First-principles data

TiAg4S4 (I-42m) by r²SCAN -> avg. Bader charge (Ag) 0.43 e, avg. Bader charge (Ti) 1.73 e, avg. Bader charge (S) -0.87 e
AuSbBr4 (C2/c) by r2SCAN+rVV10 -> avg. Bader charge (Au) 0.20 e, avg. Bader charge (Sb) 1.40 e, avg. Bader charge (Br) -0.40 e
RhMnNbTi (P4mm) by r²SCAN -> avg. Bader charge (Ti) 1.20 e, avg. Bader charge (Nb) 0.66 e, avg. Bader charge (Mn) -0.56 e, avg. Bader charge (Rh) -1.30 e
Sn3Ba2S8 (C2/m) by r2SCAN+rVV10 -> avg. Bader charge (Ba) 1.52 e, avg. Bader charge (Sn) 1.73 e, avg. Bader charge (S) -1.03 e
Rb2Y2SnS6 (C2/m) by r2SCAN+rVV10 -> avg. Bader charge (Rb) 0.82 e, avg. Bader charge (Y) 2.04 e, avg. Bader charge (Sn) 1.72 e, avg. Bader charge (S) -1.24 e
Ca2Cu3 (Immm) by r²SCAN -> avg. Bader charge (Ca) 1.29 e, avg. Bader charge (Cu) -0.86 e
C7H7BrOS (P212121) by r2SCAN+rVV10 -> avg. Bader charge (C) -0.08 e, avg. Bader charge (H) 0.09 e, avg. Bader charge (O) -1.34 e, avg. Bader charge (S) 1.34 e, avg. Bader charge (Br) -0.07 e
Pd2Ca5Ge (I4/mcm) by r²SCAN -> avg. Bader charge (Ca) 1.27 e, avg. Bader charge (Pd) -1.86 e, avg. Bader charge (Ge) -2.57 e
Ni2VP3 (Pmc21) by r²SCAN -> avg. Bader charge (V) 1.21 e, avg. Bader charge (Ni) 0.18 e, avg. Bader charge (P) -0.52 e
Pb3Pt2RhEuLa2 (Amm2) by r²SCAN -> avg. Bader charge (La) 1.52 e, avg. Bader charge (Eu) 1.33 e, avg. Bader charge (Rh) -0.84 e, avg. Bader charge (Pt) -1.46 e, avg. Bader charge (Pb) -0.20 e
AlTi4PN2 (P-6m2) by r²SCAN -> avg. Bader charge (Ti) 1.49 e, avg. Bader charge (Al) -0.85 e, avg. Bader charge (P) -1.36 e, avg. Bader charge (N) -1.88 e
Ca7TeBr12 (R-3) by r2SCAN+rVV10 -> avg. Bader charge (Ca) 1.55 e, avg. Bader charge (Te) -1.42 e, avg. Bader charge (Br) -0.79 e
Bi5Ba8At (I-4) by r2SCAN+rVV10 -> avg. Bader charge (Ba) 1.24 e, avg. Bader charge (Bi) -1.82 e, avg. Bader charge (At) -0.85 e
CoAsS (P213) by r²SCAN -> avg. Bader charge (Co) 0.43 e, avg. Bader charge (As) 0.20 e, avg. Bader charge (S) -0.63 e
TiHfCaSrO6 (F-43m) by r²SCAN -> avg. Bader charge (Sr) 1.64 e, avg. Bader charge (Ca) 1.66 e, avg. Bader charge (Hf) 2.66 e, avg. Bader charge (Ti) 2.38 e, avg. Bader charge (O) -1.39 e
BaAg3In4 (P4/mmm) by r²SCAN -> avg. Bader charge (Ba) 1.29 e, avg. Bader charge (Ag) -0.63 e, avg. Bader charge (In) 0.15 e